[DD-RSH-CAM] Cs1 S2 Sc1 in R-3m, rhombohedral: theoretical Eg (direct) = 3.961 eV
[TPSSh] Ba1 K2 O7 Ta2 in I4/mmm, tetragonal, external pressure of 8 GPa: theoretical Eg (direct) = 3.388 eV
[B1WC] Rb2SCl6 in Fm-3m, -0.5% uniaxial strain along [111]: theoretical Eg (direct) = 3.250 eV
[TASK] CaP (calcium monophosphide) in P-6m2, hexagonal: theoretical Eg (direct) = 2.007 eV